Al2InRh3 (No. 123) by r²SCAN → ρ_calc 9.23 g/cm³, energy relative to competing phases 12 meV per atom, E_coh 5.25 eV per atom, electronic density of states at the Fermi level N(EF) 0.28 per eV per atom